Crystal	Symmetry	System	Method	Remark	E_surf [J/m^2]	measured
YMg3Rh	P21/m	(011) surface	DFT-r2SCAN	-	1.0	-
Ce2CdN2Se2 (104)	P42/nmc	-	DFT-r2SCAN	-	0.7	-
LiCuSb (0001)	P-6m2	alternative slab cut	DFT-r2SCAN	-	0.5	-
Tb2InGe2 (201)	P4/mbm	-	DFT-r2SCAN	-	0.9	-
Zr2CoNiGeSb (001)	I212121	spin polarisation off	DFT-r2SCAN	may be polar	2.0	-
Sn2TeS	Pmn21	(001) surface	DFT-r2SCAN	-	0.2	-
Ti7GeO16 (010)	Pmmm	-	DFT-r2SCAN	-	0.9	-
orthorhombic Ti3Sn (221)	-	-	DFT-r2SCAN	-	1.6	-
Sn4S5	I4/m	(110) surface	r2SCAN+rVV10	-	0.2	-
Li2GeP2 (101)	I-42d	-	DFT-r2SCAN	-	0.5	-
Zn3BeAl8O16 (001)	P-4m2	-	DFT-r2SCAN	may be polar	2.3	-
Sc4GaO (041)	Cmcm	-	DFT-r2SCAN	perhaps lowered by a distortion	1.2	-
Sc2NiIn (110)	Fm-3m	spin polarisation off	DFT-PBEsol	-	1.1	-
CsRbCdSnTe4 (110)	P-42c	-	r2SCAN+rVV10	-	0.3	-
V2C	Pnma	(001) surface	DFT-r2SCAN	-	3.5	-
4H-GaP (11-20)	-	-	DFT-r2SCAN	-	0.8	GaP (F-43m): surface energy 1.5 J/m² (single crystal, (110) face, indentation bend fracture)
TlSr2LaO4 (110)	P4/mmm	-	DFT-r2SCAN	perhaps lowered by a distortion	0.2	-
BeMoO4 (301)	F-43m	-	DFT-r2SCAN	-	0.4	-
Sr3Al2P4 (001)	C2/c	-	r2SCAN+rVV10	-	0.9	-
TiTe3 (10-2)	P21/m	-	r2SCAN+rVV10	-	0.3	-
MnFe3Co4 (110)	Im-3m	-	DFT-r2SCAN	-	2.7	-
2H-SiC (21-30)	-	-	r2SCAN+rVV10	-	3.1	SiC (hexagonal, P63mc): mean surface energy 3 J/m²
Fe8NiRh3 (111)	P4/mmm	-	DFT-r2SCAN	-	2.4	-
TaMo2 (02-21)	P-3m1	-	DFT-r2SCAN	-	3.2	-